MACE-MPA-0 (machine-learned potential) gives a neutral Ag-on-Cu antisite defect (next to 12 Cu) in intermetallic Ag4Cu3 in R-3m (supercell of 28 atoms, under silver-rich conditions) a defect formation energy of 0.22 eV.
DFT (r2SCAN) gives a neutral Cu-on-Pd antisite defect in intermetallic Pd2CuIn in P4/mmm (32-atom supercell, elemental reference states) a defect formation energy of 0.98 eV.
r2SCAN+D3(BJ) gives a neutral Te vacancy (next to 6 Sb) in Ag1 Sb1 Te2 in P-3m1 (36-atom supercell, elemental reference states) (remark: doubtful: the cells may differ in a second way, such as a distortion that only some of them made, so their differences needn't come from the stated change) a defect formation energy of -0.60 eV.
DFT (PBEsol) predicts that a neutral In-on-Ca antisite defect in intermetallic Ca2Pt3InGa4 in P-4m2 (30-atom supercell, elemental reference states) has a defect formation energy of 2.33 eV.
DFT (PBEsol) gives a neutral Zr-on-Ti antisite in ZrTiPt2Si2 in P-4m2 (48-atom cell, from the pure elements) a defect formation energy of -0.27 eV.
DFT (PBEsol) gives a neutral La vacancy (site 1 of 2) in CaLa4Te5 in I4/mmm (50-atom cell, from the pure elements) (remark: doubtful) a defect formation energy of 1.77 eV.
DFT-LDA gives a neutral Al vacancy in Ti3AlC (titanium aluminum carbide) in Cmcm (30-atom supercell, elemental reference states) (remark: doubtful: it includes the strain energy of another functional's geometry) a defect formation energy of 3.21 eV.
SevenNet-l3i5 (machine-learned potential) gives a neutral C vacancy (next to 3 Hf and 3 Ta) in Hf3Ta4NbC8 (hafnium tantalum niobium carbide) in P2/m (32-atom supercell, elemental reference states) a defect formation energy of 1.41 eV.
DFT-LDA predicts that a neutral Te vacancy (site 4 of 6) in Cs1 Si1 Te3 in Cc (40-atom supercell, elemental reference states) (remark: doubtful: it includes the strain energy of another functional's geometry) has a defect formation energy of 1.51 eV.
r2SCAN+SOC predicts that a neutral Cu vacancy (next to 2 Cu, 4 Pt and 6 Zn) in intermetallic Pt2Cu3Zn3 in Pmmm (32-atom supercell, elemental reference states) (remark: doubtful: it includes the strain energy of another functional's geometry) has a defect formation energy of 0.88 eV.
MS0 predicts that a neutral Sb vacancy (site 4 of 4) in In8PAs3Sb4 in Pm (32-atom cell, from the pure elements) (remark: doubtful: it includes the strain energy of another functional's geometry) has a defect formation energy of 2.32 eV.
hybrid DFT (HSE06) predicts that a neutral Sn vacancy (site 1 of 3) in intermetallic Mg6Sn5Bi in C2/m (24-atom supercell, elemental reference states) (remark: doubtful: it includes the strain energy of another functional's geometry) has a defect formation energy of 0.48 eV.
DFT (r2SCAN) gives a neutral Nb interstitial in Nb10Si7 (niobium silicide) in P-31m (supercell of 34 atoms, under niobium-rich conditions) a defect formation energy of 3.11 eV.
DFT-LDA predicts that a neutral C-on-Ge antisite defect (site 2 of 7) in C1 Ge7 in Imm2 (supercell of 32 atoms, under carbon-rich conditions) (remark: doubtful: it includes the strain energy of another functional's geometry) has a defect formation energy of 3.17 eV.
DFT-LDA predicts that a neutral In vacancy (site 4 of 5) in In5Al3Sb8 in Cm (48-atom cell, from the pure elements) (remark: doubtful: it includes the strain energy of another functional's geometry) has a defect formation energy of 2.45 eV.
hybrid DFT (HSE06) predicts that a neutral Br vacancy (5-fold site) in K4GaBr5 (potassium gallium bromide) in I4 (30-atom supercell, elemental reference states) has a defect formation energy of 3.68 eV.
rev-vdW-DF2 predicts that a neutral Ir vacancy in BaPtIrGe2 in I-4m2 (25-atom cell, from the pure elements) (remark: doubtful: it includes the strain energy of another functional's geometry) has a defect formation energy of 0.45 eV.
hybrid DFT (HSE06) predicts that a neutral Ta vacancy (site 1 of 2) in Ta3WTi2C6 (tantalum tungsten titanium carbide) in P-1 (24-atom supercell, elemental reference states) (remark: doubtful: it includes the strain energy of another functional's geometry) has a defect formation energy of 5.58 eV.
DFT (PBEsol) predicts that a neutral W vacancy in Zr3WC4 (zirconium tungsten carbide) in R-3m (32-atom supercell, elemental reference states) has a defect formation energy of 4.91 eV.
GAM gives the neutral C interstitial in intermetallic ZrAgCu in P-6m2 (36-atom supercell, elemental reference states) (remark: doubtful: it includes the strain energy of another functional's geometry) a defect formation energy of 2.46 eV.
PET-MAD-S 1.6 (machine-learned potential) gives the neutral vacancy (site 3 of 4) in Al in P31m (54-atom supercell, elemental reference states) a defect formation energy of 0.59 eV.
DFT (PBEsol) predicts that a neutral Mg vacancy in Mg3Sc3Rh2 in P-62m (24-atom cell, from the pure elements) has a defect formation energy of 1.06 eV.
r2SCAN-L gives a neutral Ti-on-Pd antisite in Ti6PdIn in Pm-3 (32-atom cell, from the pure elements) (remark: doubtful: it includes the strain energy of another functional's geometry) a defect formation energy of 2.06 eV.
r2SCAN+SOC gives a neutral Ba vacancy (18-fold site) in intermetallic Ba3In3Ga2 in P63/mmc (32-atom supercell, elemental reference states) (remark: doubtful: it includes the strain energy of another functional's geometry) a defect formation energy of 1.88 eV.
MS0 predicts that a neutral As vacancy (site 2 of 2) in As3 Ga4 Sb1 in Pmm2 (32-atom supercell, elemental reference states) (remark: doubtful: it includes the strain energy of another functional's geometry) has a defect formation energy of 3.42 eV.
hybrid DFT (HSE06) gives a neutral N vacancy (next to 2 Al and 2 Ga) in GaAl2N3 in I-4m2 (54-atom cell, from the pure elements) (remark: doubtful: it includes the strain energy of another functional's geometry) a defect formation energy of 5.15 eV.
DFT (r2SCAN) gives a neutral Sc-on-Bi antisite defect in Bi1 Sc5 Si2 in Fmmm (32-atom supercell, elemental reference states) a defect formation energy of 3.37 eV.
DFT (PBEsol) gives a neutral Au-on-Sn antisite defect in intermetallic AuSnBi in F-43m (24-atom supercell, elemental reference states) (remark: doubtful) a defect formation energy of 0.72 eV.
r2SCAN+rVV10 gives a neutral Sr vacancy in Sr2RuFeO6 (strontium ruthenium iron oxide) in C2/m (40-atom supercell, elemental reference states) (remark: doubtful: it includes the strain energy of another functional's geometry) a defect formation energy of 8.92 eV.
PET-MAD-S 1.6 (machine-learned potential) gives a neutral Cu-on-Ir antisite defect in intermetallic Ru3IrCu2Al6 in P4mm (48-atom supercell, elemental reference states) a defect formation energy of 1.43 eV.
DFT (PBEsol) predicts that a neutral O vacancy in Ba4 Cu3 O6 Se1 in Im-3m (28-atom supercell, elemental reference states) has a defect formation energy of 2.57 eV.
hybrid DFT (HSE06) predicts that a neutral W-on-Mo antisite defect in intermetallic Ta6WMo in I4/mmm (32-atom supercell, elemental reference states) (remark: doubtful: it includes the strain energy of another functional's geometry) has a defect formation energy of 0.25 eV.